Simulation summary

compound  space group  system  method  remark  result
Si(100)-2×1 fully covered by Cl-Si-Si-Cl dimers  -  one impact of a neutral 50 eV Ar atom, incident at 75° from the normal, on a line that passes 0.97 Å from Cl 1.9 Å above the top and 0.70 Å from Cl 1.9 Å above the top, slab at 0 K, at the moment of the greatest force on the projectile  r2SCAN  not checked against measurements; one trajectory, not a mean  potential energy relative to the slab at rest and the projectile at infinity 6.33 eV
the reaction cyclo[C(C(CH)(CH2))CCHC(CH3)CHCH]* + O* → cyclo[C(C(CH)(CH2))CCHC(CH2)CHCH]* + OH* on Ru(10-15)  -  -  RPBE//rev-vdW-DF2  -  reaction barrier referenced to the separately adsorbed reactants 1.74 eV
InGaZnO4 (amorphous, quench rate = 3 K/ps)  -  In atom (neighbours O at 2.08, 2.11, 2.21, 2.22, 2.26 and 2.58 Å; nearest metal Ga at 3.06 Å; 4.84 Å from the defect) at an O vacancy (charge +1; the missing O was bonded to 1 In, 1 Ga and 1 Zn; nearest metals In at 1.8 Å, Ga at 2.2 Å, Zn at 2.2 Å, Zn at 2.8 Å and Ga at 3.0 Å)  LAK on r2SCAN geometries  a learned potential made the glass; it may ionize in a larger cell; this form is never the stable one in HSE06  s-orbital spin population in the atom's PAW sphere 0.002 electrons; p contribution to the atom's net spin in its projector augmented-wave (PAW) sphere 0.000 electrons; net spin of d character in the atom's projector augmented-wave sphere 0.000 electrons
elementary step CH3CNHCH2* + * → CH3CNHCH* + H* on Rh(111)  -  -  r2SCAN+rVV10//rev-vdW-DF2  not checked against measurements; the slab's lower magnetic state isn't used  reaction energy with each species adsorbed separately -0.27 eV
Ni2Al3  No. 164  Ni antisite on the Al site, Al site, Wyckoff position 2d  r2SCAN + defect scattering theory  not checked against measurements  Δρ0,avg/c in the dilute limit 22.5 μΩ cm per at.%; dρ_0,a/dc (c → 0) 15.9 μΩ cm per at.%; Δρ0,c per at.% in the dilute limit 35.8 μΩ cm per at.%
gaseous SeOCl⁻  -  triplet, anion of: chlorooxoselenium  ωB97X-D3(BJ)  a ground state's spin is unsure  stockholder (Hirshfeld) charge on Se 0.12 e; stockholder (Hirshfeld) charge on O -0.37 e; stockholder (Hirshfeld) charge on Cl -0.75 e; unpaired spin population on selenium from Hirshfeld analysis 1.28; unpaired spin population on oxygen from Hirshfeld analysis 0.67; unpaired spin population on chlorine from Hirshfeld analysis 0.05
gaseous WFCl2  -  name: dichlorofluorotungsten  ωB97X-D3(BJ)  -  harmonic wave number ν̃ of vibration 1 of 6 in order of increasing energy 94 cm-1; harmonic wave number ν̃ of vibration 2 of 6 in order of increasing energy 97 cm-1; harmonic wave number ν̃ of vibration 3 of 6 in order of increasing energy 143 cm-1; harmonic wave number ν̃ of vibration 4 of 6 in order of increasing energy 412 cm-1; harmonic wave number ν̃ of vibration 5 of 6 in order of increasing energy 428 cm-1; harmonic wave number ν̃ of vibration 6 of 6 in order of increasing energy 687 cm-1
oxidation of the Ge-Si bond in the SiGe cluster model Ge(OH)3-SiH3 by aqueous peracetic acid  -  multistep oxidation in 1 M etchant with 3 extra explicit solvent waters  PBE0-D3(BJ)/SMD//B3LYP-D4  this method missed its lab check; ωB97M-V's barriers for Ge and SiGe are far above those from measured etch rates  free energy of activation ΔG_act (25 °C, max. rise from reactants or any prior minimum) 70.7 kJ/mol; log₁₀(k_TST/s⁻¹) per bond (25 °C, [etchant] = 1 M) 0.4
methylated a-SiO2 (SiOCH model) with 2.8 Si-CH3 and 1.4 OH per nm²  -  reaction C2F3O2* + H* → CF3COOH at a full inhibitor layer of CF3COOH (bound by CF3COOH + OH* → C2O2F3* + H2O; 0.7 per nm²), 1.45 nm² surface unit cell  optB88-vdW//r2SCAN+rVV10  r2SCAN+rVV10 missed its lab check on layers' densities and losses; from a constrained structure, not a true saddle; one patch of a glass that a learned potential made; the products lie above the transition state; the saddle may be that of another motion; the slab may have a lower form  activation energy Ea 3.81 eV
reaction MoH(Cp)* → MoH* + (Cp)* on Si-terminated hexagonal MoSi2(10-11)  -  -  harmonic transition-state theory on optB88-vdW//rev-vdW-DF2  the same calculation in rev-vdW-DF2 missed its lab check on barriers; the saddle has no imaginary mode on a rigid slab  log10(kf/s⁻¹) at 200 °C -13.3; log10(kf/s⁻¹) at 300 °C -8.6; log10(kf/s⁻¹) at 400 °C -5.4; log10(k_rev/s⁻¹) at 300 °C, per site at unit coverages 10.4
ZnTe  F-43m  Al on Zn's site at the coherent twin boundary on (111), a rotation twin, charge +1  r2SCAN  -  QTAIM charge of Al in the site adjacent to the fault plane 2.02 e; nearest-neighbour distance of Al at the site closest to the fault plane 2.649 Å; aluminum Bader net charge away from the fault (bulk-like site) 2.02 e; dNN(Al) far from the fault 2.646 Å
Al3Sc  No. 221  interstitial N diffusion  PBEsol on rescaled r2SCAN geometries  not checked against measurements  migration energy for three-dimensional diffusion excluding zero-point energy 1.11 eV; ZPE-corrected 3D migration barrier (ZPE from r2SCAN) 1.09 eV